DFT results

PbSiGe2 (space group R3m) (in the unit cell of SnSiGe2) was studied in PBE, where its D(E) averaged from about 0.2 eV below to about 0.2 eV above E_F equals 0.123 states/eV per atom.
HfTiTaN3 (space group P3m1) was studied in r2SCAN, where its D(E) averaged from about 0.2 eV below to about 0.2 eV above E_F equals 0.359 states/eV per atom.
thallium antimony telluride (TlSbTe2) (space group P4/mmm) was studied in PBEsol, where its D(E) averaged from about 0.2 eV below to about 0.2 eV above E_F equals 0.577 states/eV per atom and its ⟨v_F⟩ equals 7.572 10⁵ m/s.
Mo2TiNbN4 (space group Pmmm) (in the unit cell of Hf2TiNbN4) was studied in AM05, where its D(E) averaged from about 0.2 eV below to about 0.2 eV above E_F equals 0.670 states/eV per atom.
Within SCAN, TiNb3Ru4 (space group Cmmm) is found to have a D(E) averaged from about 0.2 eV below to about 0.2 eV above E_F of 0.967 states/eV per atom.
Within r2SCAN, WTiO4 (space group Cmmm) (+3% uniaxial strain along [010], other dimensions held) is found to have a D(E) averaged from about 0.2 eV below to about 0.2 eV above E_F of 0.584 states/eV per atom.
NbHfO4 (space group Cmmm) (8 GPa) was studied in PW91, where its D(E) averaged from about 0.2 eV below to about 0.2 eV above E_F equals 0.499 states/eV per atom.
Within PBE, LaFeGe (space group P-62m) is found to have a D(E) averaged from about 0.2 eV below to about 0.2 eV above E_F of 0.798 states/eV per atom, a near-E_F spin polarization of -18.72 % and a maximum site-projected spin moment of 2.651 μB.
InBiOTe (space group P4/nmm) (on the lattice of AgBiOTe) was studied in PBE+D4, where its D(E) averaged from about 0.2 eV below to about 0.2 eV above E_F equals 0.455 states/eV per atom.
Within PBEsol, CrTi3ZrN5 (space group I4mm) ((001) biaxial strain, ε = -2.4%) is found to have a D(E) averaged from about 0.2 eV below to about 0.2 eV above E_F of 0.350 states/eV per atom, a near-E_F spin polarization of -11.93 %, a maximum site-projected spin moment of 1.879 μB, an energy difference ΔE with respect to the unstrained lattice of 24.57 meV/atom and a half-trace of the in-plane stress tensor (compression negative) of -17.78 GPa.
ordered RuGe0.5Si0.5 (space group Pmn2_1) ((001) biaxial strain, ε = -1%) was studied in LDA, where its D(E) averaged from about 0.2 eV below to about 0.2 eV above E_F equals 0.706 states/eV per atom.
L12 scandium trialuminide (space group Pm-3m) was studied in r2SCAN, where its D(E) averaged from about 0.2 eV below to about 0.2 eV above E_F equals 0.288 states/eV per atom.
Within r2SCAN, InNbCSn (space group P3m1) (0.5 GPa) is found to have a D(E) averaged from about 0.2 eV below to about 0.2 eV above E_F of 0.430 states/eV per atom and a ⟨v_F⟩ of 3.770 10⁵ m/s.
Within optB88-vdW, TaReSe4 (space group P-6m2) is found to have a D(E) averaged from about 0.2 eV below to about 0.2 eV above E_F of 0.764 states/eV per atom.
Within WC, zinc-blende gallium bismuthide (under uniaxial strain of -1.6% in the [001] direction) (remark: doubtful: the k-mesh, or the interpolation on it, may be too coarse) is found to have a D(E) averaged from about 0.2 eV below to about 0.2 eV above E_F of 0.117 states/eV per atom.
Within PBEsol, EuGeSb2 (space group P3m1) (remark: doubtful) is found to have a D(E) averaged from about 0.2 eV below to about 0.2 eV above E_F of 0.949 states/eV per atom and a near-E_F spin polarization of 26.32 %.
Mg2HgZnO4 (space group P4/mmm) (+1.5% biaxial strain in the (100) plane) was studied in revTPSS, where its D(E) averaged from about 0.2 eV below to about 0.2 eV above E_F equals 0.088 states/eV per atom.
W2CO (space group P-6m2) (in the unit cell of Nb2CO) was studied in PBE, where its D(E) averaged from about 0.2 eV below to about 0.2 eV above E_F equals 0.443 states/eV per atom and its ⟨v_F⟩ equals 5.360 10⁵ m/s.
Within optB88-vdW, WSiC2 (space group P6_3mc) is found to have a D(E) averaged from about 0.2 eV below to about 0.2 eV above E_F of 0.351 states/eV per atom.
PbHgS2 (space group Amm2) was studied in vdW-DF-cx, where its D(E) averaged from about 0.2 eV below to about 0.2 eV above E_F equals 0.340 states/eV per atom and its ⟨v_F⟩ equals 3.716 10⁵ m/s.
Within PBEsol, ordered IrPtGe0.5Si1.5 (space group Pm) (under uniaxial strain of +3% in the [100] direction) is found to have a D(E) averaged from about 0.2 eV below to about 0.2 eV above E_F of 0.192 states/eV per atom, an energy difference ΔE with respect to the unstrained lattice of 11.98 meV/atom and a uniaxial stress (+ tensile, − compressive) of 7.923 GPa.
Within PBE, TiMoCoAl (space group Pmmm) (+3% biaxial strain in (010), no Poisson relaxation) is found to have a D(E) averaged from about 0.2 eV below to about 0.2 eV above E_F of 1.213 states/eV per atom, a ⟨v_F⟩ of 2.756 10⁵ m/s, an energy difference ΔE with respect to the unstrained lattice of 27.91 meV/atom and a half-trace of the in-plane stress tensor (compression negative) of 10.22 GPa.
Within PBEsol, Hf2CN (space group P4/mmm) ((001) biaxial strain, ε = -2.4%) is found to have a D(E) averaged from about 0.2 eV below to about 0.2 eV above E_F of 0.214 states/eV per atom, a ⟨v_F⟩ of 9.146 10⁵ m/s, an energy difference ΔE with respect to the unstrained lattice of 31.19 meV/atom and a half-trace of the in-plane stress tensor (compression negative) of -18.73 GPa.
MoSn2S6 (space group C2/m) (under uniaxial strain of -1% in the [100] direction) was studied in r²SCAN+rVV10, where its D(E) averaged from about 0.2 eV below to about 0.2 eV above E_F equals 0.227 states/eV per atom, its near-E_F spin polarization equals 39.07 % and its maximum site-projected spin moment equals 1.487 μB.